compound  symmetry  system  theory  B_0 [GPa]
IrTi4Al5  P4/mmm  -  HISS  140
Na2LuScTe4  P2/m, monoclinic  -  DFT-r2SCAN  35
ScTiP2  P4/mmm, tetragonal  -  PET-OMAD-S (machine-learned potential)  116
CsNa2Bi  Pmmn, orthorhombic  -  PET-MAD-S 1.6 (machine-learned potential)  10
NbAgGe2  P4/nmm, tetragonal  -  DFT-PBEsol  144
Mg4Zn2S3Te3  P3m1, trigonal  lattice parameters set to Cd4Zn2S3Te3 values  PET-OMat-S+D3(BJ) (machine-learned potential)  38
Ni2FeGaN  P4/mmm, tetragonal  -  DFT-HSE06  164
Y3Ag4Al2  C2/m  -  PET-OMat-S (machine-learned potential)  67